Compound  Space group  System  Functional  Result
trigonal Al3N2P  P3m1, #156  -  r2SCAN  density of states N(E) averaged over approximately EF ± 0.2 eV 0.083 states/eV per atom
trigonal Hf4Nb  P-3m1, #164  -  LDA  cell length a 3.137 Å; cell parameter along the c axis 23.80 Å; mass density 13.21 g/cm3; avg. NN distance rNN 2.950 Å; minimum first-shell distance around Nb 2.677 Å; longest Nb bond length in the first coordination shell 3.137 Å
orthorhombic MgCuPCl  Pmm2, #25  ε_[100] = +1.5%, uniaxial  PBE  average volume per atom 23.1 Å3/atom
orthorhombic MnPd2  Pnma, #62  (001)-plane biaxial strain: +1%  PBEsol  cell length a 5.452 Å; cell parameter along the b axis 3.969 Å; cell parameter along the c axis 7.983 Å; mass density 10.30 g/cm3; avg. NN distance rNN 2.639 Å; minimum first-shell distance around Mn 2.635 Å